First-principles data

PBE0-D3(BJ)//ωB97X-D3(BJ) predicts that gaseous GaBr3(SMe2) (name: tribromo(dimethyl sulfide)gallium) (remark: not checked against measurements) has a vertical IP of 9.54 eV, an AIE of 9.13 eV, an adiabatic EA with the anion optimized to a complex of weakly interacting fragments of 1.19 eV and an E(neutral) − E(anion) at the optimised anion geometry (weakly bound fragments) of 3.38 eV.
B2GP-PLYP-D3(BJ)//ωB97X-D3(BJ) gives gaseous BMe(AsH3) (name: (arsine)(methyl)boron) (remark: not checked against measurements; a ground state's spin is unsure) a vertical IP of 7.67 eV and an AIE of 6.35 eV.